Simulation summary

Calculations on a C–Ga defect pair (C$_{\mathrm{O}}$–Ga$_{\mathrm{Al}}$) in alpha-Al$_2$O$_3$ [R$\bar{3}$c, No. 167] (charge 0, spin 1, about C1 symmetry, nucleus: Ga with 1 C at 1.90 Å and 5 O at 1.90 to 2.11 Å, part of the defect, 1.9 Å from the atom with the most spin) with DD-PBE0 on HSE06 geometries yield a ⁶⁹Ga quadrupole coupling constant of -46.2 MHz and a N↑ − N↓ in the atom's Voronoi cell of 0.025 electrons.
Calculations on interstitial Ta in 3C-SiC (at the global minimum of its migration energy profile) with HSE06 (remark: not checked against measurements) yield a lowest eigenvalue of the elastic dipole tensor in charge state +4, with the Fermi level at the VBM (positive for lattice expansion) of 24.1 eV, a P$_2$ (principal elastic dipole components ordered P$_1$ ≤ P$_2$ ≤ P$_3$, positive = expansive), q = +4, E$_F$ = E$_{VBM}$ of 24.2 eV and a maximum principal elastic dipole, charge +4, E$_F$ − E$_{VBM}$ = 0 (positive for expansion) of 25.2 eV.
With rev-vdW-DF2//r2SCAN+rVV10, we obtain for PH$_3$ on bare Si(111)-(2×2) featuring adatoms and rest atoms (molecular adsorption, coverage 0.65 nm⁻²) (remark: the same calculation in r2SCAN+rVV10 missed its lab check; the gap nearly closes, so it's sensitive to the cell and method) an E$_{ad}$ (negative values indicate attraction to the surface) of -0.39 eV.
With r2SCAN on HSE06 geometries, we obtain for a F–Y defect pair (F$_{\mathrm{O}}$–Y$_{\mathrm{Ge}}$) in quartz-type GeO$_2$ (charge +1, spin 1/2, about C1 symmetry, nucleus: F with 1 Ge at 1.82 Å and 1 Y at 2.19 Å, part of the defect, 2.94 Å from the atom with the most spin) a N↑ − N↓ in the atom's Voronoi cell of -0.001 electrons.
With ωB97M-V//r2SCAN+rVV10, we obtain for the etch step (*O)3Si(OH) + HF(g) + NH3(g) → (*O)2SiF(OH) + *OH + NH3(g) (HF breaking the Si-O back bond, with NH3 as the proton's relay) on α-cristobalite SiO2(101) with 4.9 single silanols per nm² (1.63 nm² cell) (remark: not checked against measurements) an E$_{rxn}$, isolated reactants to isolated products of 0.02 eV and a ΔE (separated reactants → separated products, best site) of -0.46 eV.
With DD-PBE0 on HSE06 geometries, we obtain for Y on Hf's site next to Zr on Hf's site in monoclinic HfO2 [P21/c] (charge 0, spin 1/2, about C1 symmetry, nucleus: Zr with 7 O at 1.99 to 2.26 Å, part of the defect, 3.72 Å from the atom with the most spin) (remark: the isotropic part is numerically unsure by about 3 MHz; the isotropic part lacks core polarization) a ⁹¹Zr isotropic hyperfine coupling constant of 0.46 MHz.
With r2SCAN, we obtain for an In atom (bonded to 5 O; to 4 O without the defect; 3.30 Å from the defect) at interstitial H (charge +1; as a hydroxyl; nearest metals Ga at 2.4 Å, Ga at 2.6 Å, In at 2.6 Å, Zn at 2.8 Å and In at 3.3 Å) in amorphous 1:4:1 indium-gallium-zinc oxide (remark: such values missed their lab check, which had only other elements; a learned potential made the glass; includes a lasting rearrangement of the glass) a ¹¹⁵In quadrupolar coupling constant C_Q of -235 MHz and an EFG tensor asymmetry of 0.14.
Calculations on the reactant complex of the gas-phase silylation WH2Cp2 + Si2Cl6 → WH(SiCl3)Cp2 + SiHCl3 (multiplicity: singlet) with PW6B95-D3(BJ)//ωB97X-D3(BJ) (remark: not checked against measurements) yield a relative enthalpy ΔH at 298 K (isolated reactants taken as zero) of -28.9 kJ/mol.
With harmonic transition-state theory on r2SCAN+rVV10//rev-vdW-DF2, we obtain for the reaction Ru(acac)(CO)* → Ru(CO)* + acac* on Al/Ru-terminated RuAl(110) (acac: acetylacetonate) (remark: the same calculation in rev-vdW-DF2 missed its lab check on barriers; the saddle has no imaginary mode on a rigid slab; the slab's lower magnetic state isn't used) a 200 °C forward rate constant, log10(k/s⁻¹) of 4.1, a 300 °C forward rate constant, log10(k/s⁻¹) of 5.7, a 400 °C forward rate constant, log10(k/s⁻¹) of 6.9 and a log10 of the reverse rate constant in s⁻¹ at 300 °C, per site at unit coverages of 9.3.
Calculations on N2 adsorbed on Mo(110) precovered with 1.7 PhEt per nm² (1.75 nm² cell, PhEt: ethylbenzene) with rev-vdW-DF2 (remark: the search may have missed a lower arrangement of the layer) yield a q$_{Bader}$(ads) of -1.48 e, a ΔΦ (after minus before adsorption) of -0.04 eV and a largest harmonic frequency of the adsorbed species of 1060 cm⁻¹.
With PBEsol on r2SCAN geometries, we obtain for W diffusion by exchange with a vacancy in Si2 Ti1 [Cmcm, No. 63] (on the Ti site, paired with a V_Ti, axes a < c < b, rich limits from the pure elements or spontaneous vacancy formation, competing phases ignored) (remark: the same calculation in r2SCAN missed its lab check; an upper bound; diffusion in real samples may be far faster) an activation energy of diffusion with equilibrium vacancies, Ti-rich of 8.30 eV and an activation energy of diffusion with equilibrium vacancies, Si-rich of 6.29 eV.
With r2SCAN+rVV10, we obtain for MgCp2 adsorbed on hydroxylated bixbyite In2O3(111), with 3.4 bridging OH per nm² (coverage 0.56 per nm², intact) (remark: partly dissociated, with a bond stretched by over 18%; a bond of the surface opens) a total Bader charge summed over the adsorbate atoms, net of nuclear charge of 0.18 e and an adsorption-induced vacuum level shift of 0.39 eV.
With rev-vdW-DF2, we obtain for an ordered monolayer of the phosphonic acid C12H27O3P (R-PO(OH)2 → RPO3* + H2, R = dodecyl) on clean Ag(111) (remark: not checked against measurements; a small difference, which magnifies errors) a reaction energy ΔE$_r$ per molecule inserted into the monolayer (from 3.47 to 3.97 molecules/nm², negative if downhill) of 0.6 eV and a reaction energy ΔE$_r$ per molecule inserted into the monolayer (from 3.97 to 4.63 molecules/nm², negative if downhill) of 0.3 eV.
Calculations on a freestanding ZrO$_2$ membrane with (010) faces and 6 cation layers, derived from the monoclinic P21/c polymorph (with 1 × (3 O → 2 N) substitution on each surface per 27 Å² cell) with r2SCAN+rVV10 (remark: not checked against measurements) yield a mean N–cation bond distance, N with 4 cation neighbors, film interior of 2.14 Å and a mean net atomic charge (Bader) of N with 4 nearest-neighbour cations, film interior of -1.55 e.
With PBEsol on rescaled r2SCAN geometries, we obtain for a free-standing 0.42 nm thick (110) film of OsAl [Pm-3m] (2 atomic layers, 300 K, current along [001]) (remark: not checked against measurements) a ballistic conductance divided by width (G$_b$/W) of 8.24 G₀/nm, a Sharvin conductance per unit area of 1.51 ×10¹⁵ S/m², an area-normalized ballistic conductance relative to bulk of 1.19 and an electrical conductivity normalized to the bulk value for the same constant relaxation time of 0.916.
Calculations on the second transition state in the aqueous oxidation of the Ge-Ge bond of Ge(GeH3)(OH)F-GeH3 (a cluster model of germanium) by HO2⁻ (3 further explicit waters, etchant at 1 mol/L, multistep oxidation; at this point: Ge-O forms, Ge-Ge breaks and O-O breaks) with ωB97M-V/SMD//B3LYP-D4 (remark: probably too high, as this functional overestimates saddles with a long O-O bond) yield a Wiberg bond order between the central Ge and the leaving Ge of 0.61, an intrinsic atomic orbital partial charge on the central germanium atom of 1.11 e and an IAO partial charge of the leaving germanium atom of 0.19 e.
With HSE06, we obtain for an As–Sc defect pair (As$_{\mathrm{N}}$–Sc$_{\mathrm{Ga}}$) in wurtzite GaN [P6$_3$mc, No. 186] (charge +2, spin 1, about Cs symmetry, nucleus: N with 4 Ga at 1.91 to 1.97 Å, 3.24 Å from the atom with the most spin, mean of 2 alike) a spin-up minus spin-down p occupation in the atom's PAW sphere of 0.070 electrons.
With PBE0-D3(BJ)/SMD//B3LYP-D4, we obtain for the aqueous cleavage of the Si-N bond of Si(NH2)2(OH)-N(SiH3)2 (a cluster model of silicon nitride) by F⁻ with NH4⁺ (3 further explicit waters, etchant at 1 mol/L, its parts already together, associative path) (remark: this method missed its lab check; probably overstates the barrier, as another protonated group would leave first; ωB97M-V's Si-N barriers are far below those from measured etch rates) a ΔG‡(25 °C, largest rise from reactants or any earlier minimum) of 68.0 kJ/mol and a common logarithm of the transition-state theory (TST) rate per bond per second with 1 molar pre-associated etchant at 25 °C of 0.9.
Calculations on a W atom (in Cl3W; bonded to 3 Cl, and to 4 W of the surface) of the adsorbed product of the step WCl4* → WCl3* + Cl* (earlier: WCl5 dissociates at its bond to Cl) on clean W(110) (0.88 nm⁻² coverage) with PBEsol ΔSCF on r2SCAN+rVV10 geometries (remark: its lab check passed, but had no case like this; the product may have lower forms; less sure for a transition metal in a compound) yield a W 4f7/2 binding energy (referenced to the Fermi level, calibrated to one measured line) of 31.33 eV and a W 4f7/2 BE shift from the substrate signal of -0.06 eV.
With transition-state theory on RPBE//r2SCAN+rVV10, we obtain for the reaction O-Sn(OMe)3* + H2O → O-Sn(OH)(OMe)2* + MeOH (co-reactant's ligand exchange; following O-H* + Sn(OMe)4 → O-Sn(OMe)3* + MeOH; the grafted Sn is bonded to one O and one OH of the surface) on hydroxylated ZnO (wurtzite) (0001), 5.6 bridging OH/nm^2 (slab model with a 1.08 nm² lateral cell) (remark: r2SCAN+rVV10 missed its lab check on barriers; a higher saddle may lie on the way; the barrier may be largely the molecule's release from another site; the polar slab has an unscreened field) a lg(k/s⁻¹), adsorbed state → TS, at 400 °C of 10.6.
Calculations on a Cl atom (bonded to Zr, and to Co of the surface; one of 2 alike) of intact adsorbed ZrCl4 on clean Co(0001) (1.19 nm⁻² coverage) with PBEsol ΔSCF on r2SCAN+rVV10 geometries (remark: its lab check passed, but had no case like this) yield a Cl 2p3/2 binding energy (referenced to the Fermi level, calibrated to one measured line) of 198.49 eV.
Calculations on a free-standing 0.59 nm diameter [2-1-10] nanowire of NbSi2 [P6222] (9 atoms per repeat, as Nb3Si6) with r2SCAN (remark: partly reconstructed from the ideal cut; magnetic here, unlike the bulk, perhaps spuriously; functionals differ widely on its moments; another spin state competes) yield a density of states at the Fermi level of 0.408 states/(eV atom).
Calculations on Al(dmap)(CH3) adsorbed on Al-terminated Ni2Al3(10-11) (dmap: 1-dimethylamino-2-propoxide) with RPBE//rev-vdW-DF2 (remark: the same calculation in rev-vdW-DF2 missed its lab check) yield a formation energy E$_f$ with respect to solid aluminum and gaseous CH$_4$, H$_2$O, NH$_3$ and H$_2$ of 4.60 eV.
With PBEsol on HSE06 geometries, we obtain for a Ca–Mg defect pair (Ca$_{\mathrm{Al}}$–Mg$_{\mathrm{Al}}$) in wurtzite AlN (charge 0, spin 1, about Cs symmetry, nucleus: Al with 4 N at 1.87 to 1.88 Å, 4.86 Å from the atom with the most spin, mean of 2 alike) (remark: the ground state is unsure) a ²⁷Al C$_Q$ of 3.67 MHz and a N↑ − N↓ in the atom's Voronoi cell of 0.001 electrons.